Q: What does HSE give for a neutral missing zinc atom (next to 12 Zn) in Zn7Al (C2/m, No. 12) (32-atom simulation cell)?
A: The N(E) within ~0.4 eV of EF is 0.280 states/eV per atom.

Task: estimate the HSE result for a neutral missing tungsten atom in Ti2W2N3 (I4/mmm, No. 139) (35-atom simulation cell).
Answer: N(E) within ~0.4 eV of EF 0.310 states/eV per atom

Q: What does GGA-PBEsol give for a neutral hydrogen interstitial in CrNi6Sb (P4/mmm, No. 123) (32-atom simulation cell, with respect to the elemental phases)?
A: The formation energy E_f is -0.19 eV.

Task: estimate the HSEsol result for a (11-20) slab of RbLaSe2 (R-3m, No. 166) (t_film = 17.6 Å).
Answer: CBM depth below vacuum 2.11 eV

Q: What does MACE-MPA-0 (machine-learned potential) give for a (001) slab of VOF (P41212, No. 92) (t_film = 4.6 Å)?
A: The surface formation energy is 1.55 J/m2.

Q: What does HSE give for a silver atom occupying an indium lattice site in InNbO4 (P2/c, No. 13) (substitution level 1/4)?
A: The calculated largest energy gap near the Fermi level is 2.424 eV, the calculated energy gap between occupied and unoccupied states is 1.577 eV, the total spin moment per cell is 2 Bohr magnetons and the largest single-site spin moment (m_max) is 0.853 Bohr magnetons.

Q: What does DFT-LDA give for a neutral Al-on-Ni antisite in NiAl5 (I4/mcm) (48-atom cell)?
A: The N(E) within ~0.4 eV of EF is 0.293 states/eV per atom.

Task: estimate the MS1 result for La2Pd3Pt9Sb2 (I4/mmm, No. 139) (remark: doubtful: it includes the strain energy of another functional's geometry).
Answer: enthalpy of mixing ΔH_mix from the P4/mmm end members LaPd6Sb and LaPt6Sb -25.13 meV per atom

Q: What does PET-OMat-S (machine-learned potential) give for Au6Cu (I4/mmm, No. 139) (remark: doubtful: the cells may differ in a second way, such as a distortion that only some of them made, so their differences needn't come from the stated change)?
A: The V/N is 17.1 Å³ per atom.

Q: What does bond-order (force field) give for Zn3Cd5Te8 (P1, No. 1) (remark: doubtful: it relaxed to a cell whose proportions differ from the given one's by over 8%)?
A: The vt (polycrystal) is 1.171 km/s and the Debye temperature ΘD from the average sound velocity is 116.1 K.

Task: estimate the HSE12s result for a (11-20) slab of CdS (R3m, No. 160) (t_film = 8.2 Å).
Answer: ionization energy 6.76 eV
When CdS (P63mc) is measured, the ionisation energy is 7.21 eV.

Q: What does GGA-PBEsol give for HfNb5C4 (C2/m, No. 12)?
A: The N(E) within ~0.2 eV of EF is 0.408 states/eV per atom, the Hill shear modulus is 120.0 GPa, the aggregate Young's modulus Y (VRH) is 308.4 GPa, the Poisson's ratio (Hill) is 0.285, the polycrystalline longitudinal sound velocity is 6.743 km/s and the vt (polycrystal) is 3.698 km/s.

Task: estimate the r2SCAN+SOC result for a neutral indium interstitial in Ag5ZnIn (P4/mmm, No. 123) (28-atom simulation cell).
Answer: N(E) within ~0.4 eV of EF 0.283 states/eV per atom

Task: estimate the HSE result for a (0001) slab of hexagonal K3Bi (P63/mmc, No. 194) (t_film = 5.4 Å).
Answer: ionization energy 2.49 eV

Task: estimate the r²SCAN result for neutral antisite scandium on the arsenic sublattice in Sc2SnAs (R-3m, No. 166) (28-atom simulation cell, with respect to the elemental phases).
Answer: formation energy E_f 6.17 eV

Task: estimate the DFT-LDA result for MgCd2Zn3S6 (P31m, No. 157) (remark: doubtful: it includes the strain energy of another functional's geometry).
Answer: heat of formation -0.90 eV/atom